Computed values

Ca3La7Ce3N13 (space group R3, No. 146) was studied in r2SCAN, where its E_form equals -1.50 eV atom⁻¹.
Within r2SCAN+rVV10, LiAgIn2S4 (space group I-4, No. 82) is found to have an E_form of -0.84 eV atom⁻¹.
Within r2SCAN, CaSnTe2 (space group R-3m) is found to have an E_form of -1.04 eV atom⁻¹.
Ga4V2O9 (space group P-3c1) was studied in r2SCAN+U, where its E_form equals -2.26 eV atom⁻¹.
Within r2SCANh, Rh2WO6 (space group P4_2/mnm, No. 136) is found to have an E_form of -1.55 eV atom⁻¹.
Within r2SCAN, Sc4ZrC2N3 (space group R-3m, No. 166) is found to have an E_form of -1.55 eV atom⁻¹.
CaBe3TeO7 (space group P6_3mc, No. 186) was studied in r2SCAN, where its E_form equals -2.35 eV atom⁻¹.
Within r2SCAN+U, CaCu2O3 (space group Cmmm, No. 65) is found to have an E_form of -1.61 eV atom⁻¹.
Within r2SCAN, HfZr2Pd3Pt6 (space group P4/mmm) is found to have an E_form of -1.06 eV atom⁻¹.
RhH3 (space group Cmcm, No. 63) was studied in r2SCAN+rVV10, where its E_form equals 0.12 eV atom⁻¹.
PtGa2O5 (space group C2/m, No. 12) was studied in r2SCAN, where its E_form equals -1.52 eV atom⁻¹.
Within r2SCAN, bismuth scandate (space group R-3, No. 148) is found to have an E_form of -2.48 eV atom⁻¹.
Within r2SCAN, beta-lithium orthotantalate (space group C2/c, No. 15) is found to have an E_form of -2.71 eV atom⁻¹.
Ge2AsSe2 (space group R-3m, No. 166) was studied in r2SCAN+rVV10, where its E_form equals -0.15 eV atom⁻¹.
ThReCo (space group Imma, No. 74) was studied in r2SCAN, where its E_form equals -0.07 eV atom⁻¹.
In the lab, TiCl2 (P-3m1) shows a formation enthalpy of -513.8 kJ/mol (298 K). TiCl2 (space group P-3m1) was studied in optB86b-vdW, where its E_form equals -1.66 eV atom⁻¹.
LiCu3Tc6Te3S8 (space group R-3c) was studied in r2SCAN, where its E_form equals -0.59 eV atom⁻¹.
Within r2SCAN, Nb3Mo (space group Fm-3m, No. 225) is found to have an E_form of -0.06 eV atom⁻¹.
TaMoN2 (space group P-6m2) was studied in r2SCAN, where its E_form equals -0.82 eV atom⁻¹.
Ba2Sr2Ga3Al3O12Te (space group P23, No. 195) was studied in r2SCAN, where its E_form equals -2.80 eV atom⁻¹.
Ca5Tm10H4O10F16 (space group P-3m1, No. 164) was studied in r2SCAN, where its E_form equals -3.79 eV atom⁻¹.
Within r2SCAN, AgGa2AsS2 (space group I-4m2, No. 119) is found to have an E_form of -0.53 eV atom⁻¹.
Within r2SCAN, NiCu3Zn2 (space group Pmmm, No. 47) is found to have an E_form of -0.12 eV atom⁻¹.
Within r2SCAN+rVV10, Ga3WMo3Se11 (space group P321, No. 150) is found to have an E_form of -0.70 eV atom⁻¹.
Within r2SCAN, Fe4Ge (space group I4/m) is found to have an E_form of -0.03 eV atom⁻¹.
Within r2SCAN+rVV10, ordered Hf0.5Ti2.5Te (space group P-4m2, No. 115) is found to have an E_form of -0.34 eV atom⁻¹.
Measurements on Li3N (P6/mmm) find a formation enthalpy of -164.6 kJ/mol, or -0.4265 eV/atom (298 K). Within r2SCAN, cubic lithium nitride is found to have an E_form of -0.29 eV atom⁻¹.
TaIr2 (space group I4_1/amd, No. 141) was studied in r2SCAN, where its E_form equals -0.73 eV atom⁻¹.
Within r2SCAN, ScFeSi3 (space group I4mm, No. 107) is found to have an E_form of -0.38 eV atom⁻¹.
Within HSE06, pyrochlore bismuth pyrotitanate is found to have an E_form of -2.22 eV atom⁻¹.
Within r2SCAN, NaLiZnS2 (space group P3m1, No. 156) is found to have an E_form of -1.26 eV atom⁻¹.
Within HSE06, ZnSnO2 (space group P2_1/c, No. 14) is found to have an E_form of -1.37 eV atom⁻¹.